Simulation summary

When an Ag_{Au} center in AuCoS2 in P2/c, #13 (1/8 substitution) is calculated with DFT-r2SCAN, the lattice parameter a is 6.805 Å, the cell length b is 3.359 Å, the cell parameter along the c axis is 5.881 Å, the doped-site bond distance d_avg, averaged over the 2 nearest neighbours is 2.431 Å and the relative change in mean atomic volume is 0.217 %. When an In_{Si} center (site 1 of 5) in Sn3Si5Ge8 in P3m1, #156 (1/15 substitution) is calculated with DFT-r2SCAN, the lattice parameter a is 4.061 Å, the cell parameter along the c axis is 27.09 Å, the doped-site bond distance d_avg, averaged over the 4 nearest neighbours is 2.619 Å and the relative change in mean atomic volume is 0.957 %. When an Al_{Mg} center in BaMg2Au4Zn in R-3m, #166 (12.5% Al-doped) is calculated with DFT-r2SCAN, the lattice parameter a is 4.528 Å, the cell parameter along the c axis is 29.18 Å, the doped-site bond distance d_avg, averaged over the 7 nearest neighbours is 2.699 Å and the relative change in mean atomic volume is -0.440 %. When a N_{O} center (next to 2 Sc) in La3ScO6 in Amm2, #38 (1/18 substitution) is calculated with DFT-HSE06, the lattice parameter a is 3.934 Å, the cell length b is 9.456 Å, the cell parameter along the c axis is 8.446 Å, the doped-site bond distance d_avg, averaged over the 2 nearest neighbours is 2.108 Å and the relative change in mean atomic volume is 0.660 %.